First-principles data

| formula | case | theory | remark | I_IR per cell (E ⊥ surface) [km/mol] |
|---|---|---|---|---|
| α-cristobalite SiO2(101) with 4.9 single silanols per nm² | band of the scissor of SiH2 bonded to N and O (one mode per cell) at the reacting site after the step O-SiMe3* + SiH2(NEt2)2 → O-SiH2(NEt2)* + SiMe3(NEt2) (earlier: SiMe3(NMe2) binds at O-H and loses NMe2 as HNMe2), 1.6 nm² cell | rev-vdW-DF2 | not checked against measurements; the product may have lower forms | 2.0 |
| β-Si₃N₄(0001) with 6.0 NH₂/nm² and 6.0 NH/nm² | band of the C-C stretch of CH3 bonded to C (mixed with the rock of CH3 bonded to C; bend of CH bonded to two C and Ru; one mode per cell) at the reacting site after the step N-H* + Ru(EtCp)(dmpd) → N-Ru(EtCp)* + Hdmpd (dmpd = 2,4-dimethylpentadienyl), 1.5 nm² cell | r²SCAN+rVV10 | not checked against measurements; the product may have lower forms | 0.7 |